DFT results

a collision-limit estimate on r2SCAN-D4//PBE0-D3(BJ) predicts that the gas-phase reaction Li(OtBu) → Li + OtBu (remark: not checked against measurements) has an upper-bound log10 k(p→∞) at 200 °C, with k in s⁻¹ of -22.7, an upper-bound log10 k(p→∞) at 300 °C, with k in s⁻¹ of -15.8 and an upper-bound log10 k(p→∞) at 400 °C, with k in s⁻¹ of -11.0.